Computed values

TaWMoS6 (Cm, monoclinic), ε_biax = +2% in the (001) plane | DFT-LDA | theoretical bandgap: 0.00 eV
CsMg2Cu2As3 (Pmmm, orthorhombic), at 0.5 GPa | AM05 | theoretical bandgap: 0.00 eV
V2Rh2In (I4/mmm), on the lattice of Ta2Rh2In | r²SCAN | theoretical bandgap: 0.00 eV
HfPdSb (P-62m), -0.5% biaxial strain in the (0001) plane | HSE | theoretical bandgap: 0.00 eV
BaPdSiGe2 (I4mm, tetragonal) | DFT-LDA | theoretical bandgap: 0.00 eV
Ti5Mo4Ir (P4/mmm) | HISS | theoretical bandgap: 0.00 eV
NbMnC (P-62m, hexagonal) | DFT-LDA | theoretical bandgap: 0.00 eV
Mn5Co6Zn (Cmmm, orthorhombic) | BEEF-vdW | theoretical bandgap: 0.00 eV
TiNbV2N4 (P4/mmm, tetragonal) | r²SCAN | theoretical bandgap: 0.00 eV
HgPbZnCdS4 (Cm, monoclinic) | DD-RSH-CAM | theoretical bandgap: 2.28 eV
MgSnS2 (Pmmm, orthorhombic) | r²SCAN | theoretical bandgap: 0.00 eV
HfSiO4 (I41/amd), -1% uniaxial strain along [001] | r²SCAN | theoretical bandgap: 6.03 eV; vs measured: unstrained HfSiO4 (amorphous): band gap 6.0 eV